| Formula | Symmetry | Case | Theory | Remark | Result |
|---|---|---|---|---|---|
| (101) tetragonal LaTeSe₂O surface | No. 129 | film 7.9 angstroms in thickness | DFT-HSE06 | - | computed smallest direct gap 0.543 eV |
| GdH2O2Cl | P21/m | Hf substituting for Gd, 1 in 4 | LDA+U+SOC | doubtful: the result may owe much to the strain of another method's geometry | computed widest gap near the Fermi level 4.064 eV; computed gap between filled and empty levels 0.000 eV |
| monoclinic Zn₂WO₄ (zinc tungsten oxide) | No. 15 | (001)-oriented surface, film 6.5 angstroms in thickness | DFT-HSE06 | doubtful: the cells may differ in a second way, such as a distortion that only some of them made, so their differences needn't come from the stated change | surface energy 0.70 J/m² |
| rhombohedral Hf₂ZnC (hafnium zinc carbide) | No. 166 | (11-20)-oriented surface, film 4.9 angstroms in thickness | DFT-r2SCAN | - | mean distance to the nearest neighbour 2.337 Å; distance between the film's outermost nuclei 3.298 Å; shortest distance between two atoms 2.128 Å |